r2SCAN with HSE06's shift predicts that a-Zn0.52Ge0.3W0.18O1.66 (remark: a learned potential made the glass) has a calculated Tauc gap of 4.10 eV and a refractive index at 633 nm of 1.898. r2SCAN with HSE06's shift gives a-S33Se29Si38 (remark: a learned potential made the glass; this method failed a lab check: Tauc gap, between like materials) a calculated Tauc gap of 2.74 eV. r2SCAN with HSE06's shift gives amorphous Si67La19Ti14 oxide (remark: a learned potential made the glass) a calculated Tauc gap of 4.66 eV and a refractive index at 633 nm of 1.682. r2SCAN with HSE06's shift gives amorphous Zn66W20In14 oxide (remark: a learned potential made the glass) a calculated Tauc gap of 3.45 eV and a refractive index at 633 nm of 2.065. r2SCAN with HSE06's shift gives a-SiZrMgOxNy (Si:Zr:Mg = 72:22:6, O:N = 64:36) (remark: a learned potential made the glass) a calculated Tauc gap of 3.95 eV and a refractive index at 633 nm of 1.870. r2SCAN with HSE06's shift gives a-Ge11Sb25Se64 (remark: a learned potential made the glass; this method failed a lab check: Tauc gap, between like materials) a calculated Tauc gap of 1.59 eV. r2SCAN with HSE06's shift predicts that amorphous Si50P30K20 oxide (remark: a learned potential made the glass) has a calculated Tauc gap of 7.05 eV and a refractive index at 633 nm of 1.483. r2SCAN with HSE06's shift gives a-Ta0.8Ba0.2O2.2 (remark: a learned potential made the glass) a calculated Tauc gap of 4.81 eV and a refractive index at 633 nm of 2.002. r2SCAN with HSE06's shift predicts that amorphous Ti61Bi22La17 oxide (remark: a learned potential made the glass) has a calculated Tauc gap of 3.74 eV and a refractive index at 633 nm of 2.361. r2SCAN with HSE06's shift predicts that a-SiCaBAlOxNy (Si:Ca:B:Al = 41:25:19:15, O:N = 90:10) (remark: a learned potential made the glass) has a calculated Tauc gap of 5.89 eV and a refractive index at 633 nm of 1.610. r2SCAN with HSE06's shift gives a-Ti0.5Zr0.5O2 (remark: a learned potential made the glass) a calculated Tauc gap of 4.26 eV and a refractive index at 633 nm of 2.304. r2SCAN with HSE06's shift gives a-Ag18S62Si20 (remark: a learned potential made the glass; this method failed a lab check: Tauc gap, between like materials) a calculated Tauc gap of 2.46 eV. r2SCAN with HSE06's shift gives amorphous Zr78Nb17Al5 oxide (remark: a learned potential made the glass) a calculated Tauc gap of 4.57 eV and a refractive index at 633 nm of 2.168. r2SCAN with HSE06's shift predicts that amorphous Ge20Ga12Te43S25 (remark: a learned potential made the glass; this method failed a lab check: Tauc gap, between like materials) has a calculated Tauc gap of 0.802 eV. r2SCAN with HSE06's shift predicts that a-As26S33Se41 (remark: a learned potential made the glass; this method failed a lab check: Tauc gap, between like materials) has a calculated Tauc gap of 1.72 eV. r2SCAN with HSE06's shift gives a-Hf0.62Lu0.38O1.81 (remark: a learned potential made the glass) a calculated Tauc gap of 5.41 eV and a refractive index at 633 nm of 2.048.